{"compound": "hydroxylated wz-ZnO(0001) (5.6 μ-OH nm⁻²)", "system": "surface Zn atom (bonded to 3 O, and to O of the adsorbate; 1.4 Å below the adsorbate-free surface's top heavy atom) beside the adsorbed product of the step O-InEt2* + H2O → O-InEt(OH)* + C2H6 (earlier: InEt3 binds at O-H and loses Et as C2H6), surface coverage 0.92 nm⁻²", "method": "r2SCAN on r2SCAN+rVV10 geometries", "remark": "the slab has an unscreened polarization field; the product may have lower forms", "Bader charge on Zn in the ground state [e]": 1.28, "final-state Bader charge of Zn, including the core-hole charge [e]": 1.88}